DFT results

DD-RSH-CAM run on ordered Mg0.5Zn0.5Se [P-4m2], indium substituting for magnesium (In_Mg), chemically ordered alloy finished: shortest In–Se bond length, q = +1 = 2.56 Å, indium displacement from the lattice site in the +1 charge state = 0.00 Å, shortest In–Se bond length, q = -1 = 2.73 Å, indium displacement from the lattice site in the -1 charge state = 1.21 Å